| Formula | Method | Remark | Result |
|---|---|---|---|
| V5Si3 on 3C-SiC(001) | DFT-r2SCAN | - | specific interfacial energy 2.38 J/m2 |
| AgInS₂(110) [I-42d] on top of CdGeAs₂(110) [I-42d] | DFT-HSE06 | not checked against measurements | hole barrier from AgInS₂ into CdGeAs₂ -0.89 eV; electron barrier from CdGeAs₂ into AgInS₂ 0.12 eV |
| crystalline MoScC₂/amorphous Al₂O₃ interface, interfacial oxygen 4.5 nm⁻² | r2SCAN with HSE06 band edges | a learned potential made the glass; doubtful | barrier height ΦBp 4.302 eV |
| Zn/AlAs(001) interface | DFT-r2SCAN | - | specific interfacial energy 0.62 J/m2 |
| Pm-3m LaMg(100) on P-3m1 ThCu2P2(0001) | r2SCAN+rVV10 | - | smallest cross-interface atomic separation 2.98 Å; interface dipole potential -1.91 eV |
| InGaAs₂(112) [P-4m2] [zincblende (110)]/BAs(110) [F-43m] | r2SCAN+rVV10 | - | work of separation W_sep 1.09 J/m2; smallest cross-interface atomic separation 2.09 Å; interface dipole potential -0.24 eV |
| WS2 on Cu2WS4 | r2SCAN+rVV10 with HSE06 band edges | this method failed a lab check: barrier for holes | hole barrier from Cu₂WS₄ into WS₂ -0.491 eV |
| interface between amorphous SiO₀.₈N₀.₈ and InAs | dielectric-dependent PBE0 | a learned potential made the glass; this method failed its lab check | calculated band gap of the dielectric 6.428 eV |